Q: What does ωB97M-V/SMD//B3LYP-D4 with no outer waters give for [Ca(H3SiO4)(H2O)6]+ in water (pentagonal bipyramidal, singlet, ligand bound by 1 O, protonated at O ×3; ligand, in any protonation state: silicate)?
A: The WBI between Ca and the ligand's donor O is 0.06, the min. Ca–O(aqua) Wiberg bond order (WBO) is 0.04 and the maximum calcium–water bond order (Wiberg) is 0.07.